First-principles data

## Mg8SiSn3(111) (Pm-3m), 3.8 Å slab
HISS results
valence band maximum below the vacuum level: 3.93 eV

## SrPdTe (I41md), (110) surface, 18.8 Å film
HSE06 results
valence band maximum below the vacuum level: 3.99 eV

## beta-LaS2(100), 12.1 Å slab
LDA results
valence band maximum below the vacuum level: 4.34 eV

## Li5ReN4 (Pmmn), (010) surface, 13.4 Å film
LDA results
valence band maximum below the vacuum level: 4.36 eV

## PbCdSTe(11-20) (R3m), 8.4 Å slab
HSE06@PBE results
valence band maximum below the vacuum level: 5.29 eV

## scandium copper selenide ScCuSe2, slab model of the (110) surface, film thickness ~11 Å, plane indexed on the ordered lattice, Te replacing the outermost Se atoms
HSEsol results
valence band maximum below the vacuum level: 5.63 eV

## sodium lead iridium hydride NaPbIrH6 (F-43m), (110) surface plane, 7.8 Å slab
GGA-PBEsol results
valence band maximum below the vacuum level: 4.67 eV

## Cd5S2Te3 (Imm2), (100) surface, 8.8 Å film
GGA-PBEsol results
valence band maximum below the vacuum level: 5.55 eV

## Mg2HgSe3 (Cc), (010) surface, 12.7 Å film
r²SCAN results
valence band maximum below the vacuum level: 6.30 eV

## AsSe2, ultrathin sheet
HISS results
valence band maximum below the vacuum level: 5.67 eV

## BaHfAs2 (R-3m), (11-20) surface, 4.0 Å film
mBEEF results
valence band maximum below the vacuum level: 4.10 eV

## indium aluminum nitride In2Al3N5 (C2), (100) surface plane, 7.3 Å slab
GGA-PBEsol results
valence band maximum below the vacuum level: 4.13 eV